Computed values

With ωB97X-D3(BJ), we obtain for gaseous GaH3(OH2) (name: aquatrihydridogallium) a widest angle at gallium between Ga–H and Ga–O bonds of 100 °.
With ωB97X-D3(BJ), we obtain for gaseous GaH3(OMe2)⁺ (doublet, cation of: (dimethyl ether)trihydridogallium) a widest angle at gallium between Ga–H and Ga–O bonds of 109 °.